Simulation summary

| compound | symmetry | method | remark | energy of mixing from Nb2CN and Nb2SiN in the Amm2 structure [meV/atom] |
|---|---|---|---|---|
| orthorhombic Nb6SiC2N3 | Amm2 | r2SCAN+rVV10 | doubtful: it includes the strain energy of another functional's geometry | 109.1 |